First-principles data

| formula | symmetry | system | method | remark | result |
|---|---|---|---|---|---|
| Cd2Zn2S3Te | R3m | (11-20) surface, 8.1 Å film | HSE06 | - | E_vac − E_CBM 3.59 eV |
| Sc2In3AlN6 | Cm | neutral N interstitial, 24-atom cell | HSE06 | - | calculated widest gap in the density of states around E_F 1.282 eV; calculated E_LUMO − E_HOMO 1.282 eV; net spin magnetization integrated over the cell 0.998 μ_B; maximum site-projected spin moment 0.272 μ_B |
| tetragonal RhNb | P4/mmm, tetragonal | Mn_Nb, site fraction 1/16 | PBEsol | - | DOS near E_F (about ±0.4 eV) 0.785 states/eV per atom |
| WVO4 | Pmn21 | (100) surface, 5.6 Å film | PBEsol | - | electron work function 4.26 eV |
| triclinic Ga5InSb6 | P1, triclinic | Ga_Sb^{0} (site 3 of 6), supercell of 24 atoms | PBEsol | - | calculated E_LUMO − E_HOMO 0.000 eV |
| hexagonal Zn4Mg6Sr | P-6m2, hexagonal | - | PBEsol | - | atomic volume 20.8 Å³/atom |
| InAl3PAs3 | P3m1 | (11-20) surface, 10.1 Å film | HSE06 | - | calculated bandgap energy 1.98 eV |
| FeCoPt2 | Cm | (010) surface, 4.0 Å film | PBEsol+DMFT | - | maximum long-time d-shell magnetic moment in the paramagnetic phase 2.886 μ_B; maximum equal-time d-shell moment 3.010 μ_B |
| trigonal Bi2TiHf3P2 | P3m1, trigonal | O_P (next to 3 Hf and 3 Ti), 25% O substitution | HISS+SOC | - | DOS near E_F (about ±0.4 eV) 0.319 states/eV per atom |
| orthorhombic Co2RhRb2S4 | Fmmm, orthorhombic | Ir_Co, site fraction 1/8 | r2SCAN | - | net spin magnetization integrated over the cell 12 μ_B; maximum site-projected spin moment 1.262 μ_B |
| cubic Nb4BaLi3O12 | Im-3, cubic | v_Li^{0}, 40-atom cell, μ_i = μ_i(pure element) | r2SCAN | - | defect formation enthalpy ΔH_f 2.17 eV |
| monoclinic Ba4H4Se4I3Br | Cm, monoclinic | - | PET-OMat-S (machine-learned potential) | - | bulk modulus B_0 14 GPa |
| orthorhombic AgPSe | Pnma, orthorhombic | - | HSE06 | doubtful: it includes the strain energy of another functional's geometry | heat of formation -0.10 eV per atom |
| trigonal Hg3Cd3S4Te2 | P3m1, trigonal | Bi_Te (site 1 of 2), site fraction 1/6 | HSE06 | - | calculated E_LUMO − E_HOMO 0.000 eV |
| monoclinic Pt2Se3S | P2/m, monoclinic | - | HSE06+D3 | - | theoretical density 8.690 g/cm³; mean nearest-neighbour (NN) spacing 2.437 Å; lattice constant a 6.324 Å; lattice constant b 3.651 Å; unit cell dimension c 11.12 Å; conventional unit-cell parameter β 101.1 deg |
| monoclinic Co4As3PS4 | Cm, monoclinic | - | r2SCAN | - | ΔE_mix vs. Pmn21 CoPS and Pmn21 CoAsS 6.721 meV atom⁻¹ |
| cubic CdBa2PoO6 | Fm-3m, cubic | - | HSE06 | - | calculated widest gap in the density of states around E_F 1.756 eV; calculated E_LUMO − E_HOMO 0.865 eV |
| trigonal In5ScN6 | P3m1, trigonal | v_In^{0} (site 5 of 5), supercell of 36 atoms | r²SCAN0 | - | net spin magnetization integrated over the cell 3 μ_B; maximum site-projected spin moment 0.592 μ_B |
| hexagonal scandium monotelluride (ScTe) | P63/mmc, hexagonal | Se_Te (site 2 of 2), site fraction 1/16 | HSE06 | - | substitution energy -0.68 eV |
| monoclinic silver metaborate (AgBO2) | C2/m, monoclinic | Ag_i^{0}, 32-atom cell, μ_i = μ_i(pure element) | HSE06 | doubtful: it includes the strain energy of another functional's geometry | defect formation enthalpy ΔH_f 2.86 eV |
| Hf2NbPd9 | P4/mmm | neutral Nb-on-Pd antisite (site 2 of 4), 24-atom cell | HSE12s | - | DOS near E_F (about ±0.4 eV) 0.400 states/eV per atom |
| triclinic Ag3Br2Cl2(100) | P-1, triclinic | d_slab = 7.8 Å | HSE06 | - | calculated direct gap E_g,dir 0.544 eV |
| monoclinic Ag2ThBa2Se5(100) | C2/m, monoclinic | d_slab = 19.0 Å | HSE03 | - | calculated direct gap E_g,dir 1.545 eV |
| tetragonal Ni4PdPt3(110) | P4mm, tetragonal | d_slab = 3.8 Å | HSE06 | - | calculated bandgap energy 0.00 eV |
| monoclinic Ga3Pt2Mg4 | C2/m, monoclinic | - | r²SCAN+D3(BJ)-ATM | - | heat of formation -0.57 eV per atom |
| monoclinic Sn4HfS9Se | Cm, monoclinic | 2D slab, number of layers: 2 | r²SCAN+D3(BJ)-ATM | - | E_vac − E_CBM 5.58 eV |
| triclinic Ge5Si5C2 | P1, triclinic | v_Ge^{0} (site 1 of 5), supercell of 48 atoms | HISS | - | DOS near E_F (about ±0.4 eV) 0.085 states/eV per atom |
| MnFeCo2 | I-4m2 | Ni substituting for Co (site 2 of 2), 6.25% Ni | HSE06 | doubtful: the cell isn't fully relaxed | DOS near E_F (about ±0.4 eV) 0.269 states/eV per atom; DOS spin polarization near E_F -10.94 %; net spin magnetization integrated over the cell 88.84 μ_B; maximum site-projected spin moment 4.118 μ_B |
| tetragonal Pb2AcNaS4(100) | I4/mmm, tetragonal | d_slab = 14.8 Å | HSE06 | - | calculated direct gap E_g,dir 1.650 eV |
| SrTiN2 | P4/nmm | (100) surface, 9.6 Å film | SevenNet-0 (machine-learned potential) | - | surface energy per unit area 0.97 J m⁻² |
| TiRhAl5 | P4/mmm | neutral Al vacancy (12-fold site), 28-atom cell, from the pure elements | PET-OMat-S (machine-learned potential) | - | defect formation enthalpy ΔH_f 1.49 eV |
| trigonal Sn2SrTe3(11-20) | P-3m1, trigonal | d_slab = 9.0 Å | HSE06 | - | surface energy per unit area 0.28 J m⁻² |